Computed values

Calculations on NiPd3Se8 (C2/m, #12) with r2SCAN+rVV10 yield a colour CIELAB (L*) of 86, a colour CIELAB (a*) of -2, a colour CIELAB (b*) of 2 and a colour CIELAB (C*) of 2.
Calculations on HfZr2Se6 (P-31m) with r2SCAN+rVV10 yield a quadrupole coupling size (Zr) of 8.85 MHz, a highest NQR line (Zr) of 2.65 MHz, a field gradient Vzz (Se) of 0.40 ×10²¹ V/m² and a field gradient's asymmetry (Se) of 0.65.
With DFT (r2SCAN), we obtain for VW8Mo4 (R-3m, #166) an energy of formation of -0.03 eV/atom.
Calculations on Mn2Pd8Te (C2/m) with DFT (r2SCAN) yield a volume of 15.6 Å³/atom.
With DFT (r2SCAN), we obtain for Fe5Si (P4/mmm, #123) a site moments (Si) of -0.12 μB.
With DFT (r2SCAN), we obtain for Ba2Al7Sn (P-4m2) a plasma frequency of 4.53 eV, a rms Fermi velocity of 8.92 ×10⁵ m/s, a resistivity times mean free path of 22.8 ×10⁻¹⁶ Ω m², a lowest plasma frequency of 1.81 eV, a highest plasma frequency of 5.40 eV and a resistivity times mean free path along best axis of 16.4 ×10⁻¹⁶ Ω m².
With DFT (r2SCAN), we obtain for Na5Ca2Al(PO4)4 (Cc, #9) an electron mass (at 9° from c) of 0.51 m_e, an electron mass (along b) of 0.52 m_e and an electron mass (at 9° from the normal to the bc plane) of 0.55 m_e.
With r2SCAN+U+rVV10 shifted to the HSE06 gap, we obtain for MnGe2Br6 (C2/m, #12) a refractive index at 589 nm (at 34° from a) of 2.34, a refractive index at 589 nm (along b) of 2.45 and a refractive index at 589 nm (at 48° from c) of 2.46.